Simulation summary

MoFeRuZn (#216)
functional: r2SCAN
permittivity at 633 nm (ε1): 7.8
permittivity at 633 nm (ε2): 29

TiNb2Rh9 (#123)
functional: r2SCAN
permittivity at 633 nm (ε1): 2.9
permittivity at 633 nm (ε2): 44

Mg2Ru5SiP2 (#127)
functional: r2SCAN
permittivity at 633 nm (ε1): 7.4
permittivity at 633 nm (ε2): 13

Mg6ScS8 (#225)
functional: r2SCAN
permittivity at 633 nm (ε1): 3.4
permittivity at 633 nm (ε2): 0.31

Zr6RuBi2 (#189)
functional: r2SCAN
permittivity at 633 nm (ε1): 1.9
permittivity at 633 nm (ε2): 21

Y2PdPt (P21/m)
functional: r2SCAN
permittivity at 633 nm (ε1): 1.1
permittivity at 633 nm (ε2): 14

TiRh4Ir (#65)
functional: r2SCAN
permittivity at 633 nm (ε1): -15
permittivity at 633 nm (ε2): 40

TaWAl6 (#123)
functional: r2SCAN
permittivity at 633 nm (ε1): 22
permittivity at 633 nm (ε2): 26

Hf4C2SbS (P-6m2)
functional: r2SCAN
permittivity at 633 nm (ε1): -4.7
permittivity at 633 nm (ε2): 16

Lu6Cu23 (Fm-3m)
functional: r2SCAN
permittivity at 633 nm (ε1): -9.3
permittivity at 633 nm (ε2): 11

Cr2Mn3Ga (#123)
functional: r2SCAN
permittivity at 633 nm (ε1): 0.62
permittivity at 633 nm (ε2): 15

VMoRh6 (P-6m2)
functional: r2SCAN
permittivity at 633 nm (ε1): 7.2
permittivity at 633 nm (ε2): 64

ScPtAuIn (#216)
functional: r2SCAN
permittivity at 633 nm (ε1): -8.2
permittivity at 633 nm (ε2): 6.3

Mg4Ag15Al (P4/mmm)
functional: r2SCAN
permittivity at 633 nm (ε1): -15
permittivity at 633 nm (ε2): 1.8

TiFePd4 (Cmmm)
functional: r2SCAN
permittivity at 633 nm (ε1): -2.0
permittivity at 633 nm (ε2): 29

Ag4InGa2 (#65)
functional: r2SCAN
permittivity at 633 nm (ε1): -15
permittivity at 633 nm (ε2): 18

Zr4AlPN2 (#187)
functional: r2SCAN
permittivity at 633 nm (ε1): 4.2
permittivity at 633 nm (ε2): 21

HoAl2 (Fd-3m)
functional: r2SCAN
permittivity at 633 nm (ε1): 4.1
permittivity at 633 nm (ε2): 38

Zr6In2Al (#189)
functional: r2SCAN
permittivity at 633 nm (ε1): -3.3
permittivity at 633 nm (ε2): 18

Ca2Rh3Ge (#166)
functional: r2SCAN
permittivity at 633 nm (ε1): -7.0
permittivity at 633 nm (ε2): 22

Sr3Pd2Bi4 (C2/m)
functional: r²SCAN+rVV10
permittivity at 633 nm (ε1): 6.7
permittivity at 633 nm (ε2): 20

LaIn2Sb (#123)
functional: r²SCAN+rVV10
permittivity at 633 nm (ε1): -16
permittivity at 633 nm (ε2): 16

La2Ag2Sn (#71)
functional: r2SCAN
permittivity at 633 nm (ε1): -2.1
permittivity at 633 nm (ε2): 16

Zr2Pd4Cu3 (#12)
functional: r2SCAN
permittivity at 633 nm (ε1): 5.2
permittivity at 633 nm (ε2): 20

HfZrRhPd (#216)
functional: r2SCAN
permittivity at 633 nm (ε1): -7.5
permittivity at 633 nm (ε2): 6.7

Ni3Rh2 (I4/mmm)
functional: r2SCAN
permittivity at 633 nm (ε1): -21
permittivity at 633 nm (ε2): 28

PdBiAs2 (#12)
functional: r2SCAN
permittivity at 633 nm (ε1): -3.1
permittivity at 633 nm (ε2): 22

Ta2VAu2 (#139)
functional: r2SCAN
permittivity at 633 nm (ε1): 9.3
permittivity at 633 nm (ε2): 21

La6Ge2Te3S (#12)
functional: r²SCAN+rVV10
permittivity at 633 nm (ε1): 5.2
permittivity at 633 nm (ε2): 6.6

TiBiSb (Fmmm)
functional: r2SCAN
permittivity at 633 nm (ε1): 9.4
permittivity at 633 nm (ε2): 31

CuCoTiS4 (Imma)
functional: r2SCAN
permittivity at 633 nm (ε1): 11
permittivity at 633 nm (ε2): 14

La2Pd5Si2 (#123)
functional: r2SCAN
permittivity at 633 nm (ε1): -4.2
permittivity at 633 nm (ε2): 23